C$_{22}$H$_{36}$MnN$_6$O$_{12}$ in P$\bar{1}$, no. 2 by r²SCAN+rVV10 shifted to the HSE06 gap => refractive index at 589 nm (at 29° from a) 1.50, refractive index at 589 nm (at 26° from c) 1.68, refractive index at 589 nm (at 39° from b) 1.77
Fe$_3$Zn$_2$ in P$\bar{1}$, no. 2 by DFT-r2SCAN => plasma frequency 5.68 eV, rms Fermi velocity 6.05 ×10⁵ m/s, resistivity times mean free path 11.9 ×10⁻¹⁶ Ω m², lowest plasma frequency 5.44 eV, highest plasma frequency 5.86 eV, resistivity times mean free path along best axis 11.1 ×10⁻¹⁶ Ω m²
Cr$_2$TiO$_8$ in C2/c, no. 15 by r²SCAN+rVV10 => nearest neighbours (Cr–O) 1.57 Å, nearest neighbours (Ti–O) 1.85 Å
K$_{14}$Cd$_9$Tl$_{21}$ in P$\bar{6}$2m, no. 189 by DFT-r2SCAN => states at Fermi level with spin-orbit coupling 0.32 per eV per atom